formula, symmetry, case, functional, remark, result
RuSi, Pm-3m, "F migration by the interstitial mechanism, under 1 bar of F2, as if the solution stayed dilute and no compound formed", r2SCAN + harmonic transition-state theory, not checked against measurements, log10 of the permeability in atoms/(m s) (100 °C) -23.7; log10 of the permeability in atoms/(m s) (400 °C) -5.0; log10 of the permeability in atoms/(m s) (800 °C) 3.7
orthorhombic CuS₂, Pnnm, -, r2SCAN + SOC, not checked against measurements, ballistic conductance per area (across the (111) plane) 0.616 ×10¹⁵ S/m²; ballistic conductance per area (mean over all planes) 0.613 ×10¹⁵ S/m²
glassy Si₄O₅N₂, -, "one HF molecule, at one cell's lowest site, centred 2.57 Å from the nearest atom of the undisturbed glass, closest contact H to O 1.63 Å, at rest", r2SCAN+rVV10, "a learned potential made the glass; for the intact gas, which may also react with the glass", harmonic wavenumber of the guest with the glass held still (highest mode) 3450 cm-1; harmonic wavenumber of the guest with the glass held still (2nd highest mode) 790 cm-1; harmonic wavenumber of the guest with the glass held still (3rd highest mode) 710 cm-1; harmonic wavenumber of the guest with the glass held still (4th highest mode) 210 cm-1; harmonic wavenumber of the guest with the glass held still (5th highest mode) 120 cm-1; harmonic wavenumber of the guest with the glass held still (6th highest mode) 60 cm-1
Si₃N₄ film on the Si(001) substrate, -, Si atom (bonded to 4 Si at 2.32 to 2.37 Å; 3.2 Å from the defect's centre; 7.9 Å into the Si from the interface) at interstitial H (charge +1; 8.3 Å into the Si from the interface) in a stack, HSE06 ΔSCF, atoms' shifts narrowly missed their lab check; one small model of the interface; the frozen core made Si's shifts 12% too large in test molecules, core-level Si 2p binding-energy shift (relative to the same atom without the defect) 0.44 eV
aqueous equilibrium [Fe(CN)3(H2O)3]⁻ + CN⁻ ⇌ [Fe(CN)4(H2O)2]²⁻ + H2O, -, "ligand, in any protonation state: cyanide", ωB97M-V/C-PCM//B3LYP-D4 with no outer waters, the same calculation in ωB97M-V/SMD missed its lab check; a species may have a lower form, log10 of the binding constant at 25 °C 3.0
Si on the Al site at the 180° domain boundary on the (213̄0) plane in wurtzite AlN, -, "an IDB* with a kink every 2½ cells, whose step moves those kinks, at +2% biaxial strain across the polar axis, charge +1, one defect per 82 Å² of wall", r2SCAN on r2SCAN+rVV10 geometries, "not checked against measurements; uncorrected for its images' field, which can attract the wall", barrier for the wall to step through the defect (easier direction) 1.427 eV; barrier for the wall to step through the defect (harder direction) 1.427 eV; highest overall climb for the wall to pass the defect (easier direction) 1.449 eV; highest overall climb for the wall to pass the defect (harder direction) 1.508 eV
a-In–Ga–Zn–O with cation ratio In:Ga:Zn = 2:1:1, -, "O atom (bonded to 2 In and 1 Ga at 1.92 to 2.11 Å), defect-free, quenched sample 4", HSE06 on r2SCAN geometries, such values missed their lab check; a learned potential made the glass, quadrupole coupling C_Q of ¹⁷O 4.90 MHz
pristine (0001) facet of α-phase Al₂O₃, -, "surface O atom (bonded to 3 Al, and to Si of the adsorbate; 0.1 Å below the adsorbate-free surface's top heavy atom) beside reacted SiH2Cl2 (split into SiH2 (on O) and 2 × Cl (on Al)), coverage 0.73 per nm²", HSE06 ΔSCF on r2SCAN+rVV10 geometries, "its lab check passed, but had no case like this; other products may be lower", "core-level O 1s binding energy (from the vacuum level of the adsorbate-free surface, calibrated to one measured line) 536.64 eV; core-level O 1s binding-energy shift (relative to the substrate's own line) 1.41 eV"